Computed values

[LDA] tetragonal (P42/nmc) ZrO2 with Ce on 6.25% of the cation sites, clamped to the polar phase's (001) plane at -3% biaxial strain, in its own lowest orientation, one quasi-random Zr30Ce2O64 cell (remark: the same calculation in r2SCAN+rVV10 missed its lab check): energy relative to the polar orthorhombic Pca2_1 film = -44.8 meV per formula unit
[r²SCAN+rVV10] clean Mo(110), reaction RuO4 → RuO3* + O* (dissociative adsorption), 1.12 nm² cell (remark: not checked against measurements; other bonds change too): reaction energy relative to the separated reactants = -10.21 eV
[PBEsol] alpha-cristobalite SiO2 (101) surface carrying 4.9 × 10¹⁴ single silanols/cm², band of the rock of NH2 bonded to Hf (one mode per cell) at the reacting site after the step O-HfCl3* + NH3 → O-HfCl2(NH2)* + HCl (earlier: HfCl4 binds at O-H and loses Cl as HCl), 1.6 nm² cell (remark: not checked against measurements; the product may have lower forms; rough, from few k-points): absolute IR intensity A per cell (E ∥ surface, both directions summed) = 51 km/mol
[CCSD(T)//ωB97X-D3(BJ)] the gas-phase dissociative ionization e⁻ + SiMeCl3 → SiCl3⁺ + CH3 + 2 e⁻ (remark: not checked against measurements): thermodynamic energy threshold E_thr at 0 K = 11.85 eV